{"compound": "BiMgSe₂", "space_group": "R3̄m", "method": "r2SCAN+rVV10", "volume [Å³ per atom]": 26}
{"compound": "Li3YMg4", "space_group": "Im-3m", "method": "r²SCAN", "volume [Å³ per atom]": 24}
{"compound": "PdPt₂Te₃", "space_group": "P6₃/mmc", "method": "r2SCAN+rVV10", "volume [Å³ per atom]": 22}
{"compound": "YSc₃B₈", "space_group": "P6/mmm", "method": "r²SCAN", "volume [Å³ per atom]": 11}
{"compound": "SrBrF₅", "space_group": "P1̄", "method": "PBE0", "volume [Å³ per atom]": 19}
{"compound": "ZnAl₃GeN₅", "space_group": "P222₁", "method": "r²SCAN", "volume [Å³ per atom]": 11}
{"compound": "TaV₃O₇", "space_group": "P1", "method": "r2SCAN+U", "volume [Å³ per atom]": 11}
{"compound": "MgCoIn", "space_group": "P4₂/mmc", "method": "r²SCAN", "volume [Å³ per atom]": 19}